Calculated properties

Task: estimate the BLYP result for Ge2O3 in P21/c.
Answer: m_e* 0.95 m₀

Q: What does TM give for GaPOTeSe₂ in P1?
A: The harmonic average of the effective mass of holes over crystal directions is 0.956 m₀.

Task: estimate the HSE06 hybrid DFT result for TiRu₅ in Cmmm.
Answer: volume per atom 13.8 Å^3/atom

Q: What does SG4 give for La3O4Cl in P4/mmm?
A: The volume per atom is 18.9 Å^3/atom.

Q: What does r2SCAN meta-GGA give for Ti6PtIn in Pm-3?
A: The volume per atom is 16.8 Å^3/atom.

Q: What does evGW@r²SCAN give for Sr3MgCo2O6 in C2 (remark: not the ground state)?
A: The theoretical band gap E_g is 2.59 eV.

Q: What does DFT (PBEsol) give for In₄PBiSb₂ in R3m?
A: The heat of formation is -0.03 eV per atom.

Task: estimate the HSE06 hybrid DFT result for LaZnGe₃ in I4̄m2.
Answer: heat of formation -0.30 eV per atom

Q: What does HSE06 hybrid DFT give for LaCuSn in P63mc (on the lattice of LaAuSn) (remark: without LO-TO splitting)?
A: The ω_max(Γ) is 144 cm⁻¹.

Task: estimate the r²SCAN+SOC result for Sn₆STe₅ in P3̄m1 ((101̄0) biaxial strain, ε = -4.5%).
Answer: mean in-plane stress σ_∥ (positive = tensile) -3.450 GPa

Task: estimate the MACE-MPA-0 (machine-learned potential) result for SbInSe3 in R3c.
Answer: volume per atom 29.3 Å^3/atom

Task: estimate the MACE-MPA-0 (machine-learned potential) result for TiVSi2 in Immm.
Answer: heat of formation -0.41 eV per atom

Task: estimate the HSE06 hybrid DFT result for MnFe2ZnN in P4/mmm (+2% biaxial strain in the (110) plane).
Answer: theoretical band gap E_g 0.00 eV

Task: estimate the HSE06 hybrid DFT result for PdRuF6 in R-3 (+1% biaxial strain in the (0001) plane).
Answer: magnetic moment per atom 0.50 μB per atom

Q: What does rVV10 give for V2InN in R-3m?
A: The heat of formation is -0.54 eV per atom.

Q: What does r2SCAN meta-GGA give for CdGeAsSb in Cc (in the CdSnAsSb lattice)?
A: The frequency of the lowest Γ-point optical mode (negative values denote imaginary frequencies) is 47.25 cm⁻¹.

Task: estimate the MACE-MPA-0 (machine-learned potential) result for ordered Sc₀.₄In₀.₄Al₀.₂N in R3m.
Answer: polycrystalline shear modulus in the Voigt-Reuss-Hill approximation 103.8 GPa, VRH Young's modulus 263.3 GPa, C11 368.5 GPa, C12 138.7 GPa, C13 92.36 GPa and C33 330.0 GPa

Q: What does r2SCAN meta-GGA give for MgCd4S2Se3 in Imm2 (+3% biaxial strain in the (001) plane)?
A: The maximum distance from Cd to its first-shell neighbors is 2.660 angstrom and the ε_⊥ (normal to the (001) plane) is -4.680 %.

Task: estimate the DFT (PBEsol) result for CuZn₂AlS₄ in I4̄.
Answer: C13 69.96 GPa, C33 113.3 GPa, C44 48.73 GPa, Poisson's ratio (Voigt–Reuss–Hill average) 0.317, polycrystalline longitudinal elastic wave velocity v_l 5.813 km s⁻¹ and v_t (polycrystal) 3.008 km s⁻¹

Q: What does DFT (PBEsol) give for RbNa₂AgO₂ in Pnnm?
A: The heat of formation is -1.00 eV per atom.

Task: estimate the HSE06 hybrid DFT result for Ga2Al2P3N in P3m1.
Answer: theoretical direct gap E_g,dir 0.233 eV

Task: estimate the DFT (PBEsol) result for Ca₂MgSe₃ in Immm.
Answer: theoretical band gap E_g 2.12 eV

Task: estimate the EAM (force field) result for Zr2TiAu in P4/mmm (-0.8% biaxial strain in the (100) plane).
Answer: strain-induced change in total energy 1.241 meV atom⁻¹ and mean in-plane stress σ_∥ (positive = tensile) -1.186 GPa

Q: What does PBEsol+DMFT give for HfTi₂Zn in P4/mmm?
A: The largest long-lived d-shell local moment in the paramagnetic state is 0.218 Bohr magnetons, the instantaneous d-shell moment (maximum over sites) is 1.692 Bohr magnetons and the quasiparticle mass enhancement is 1.186.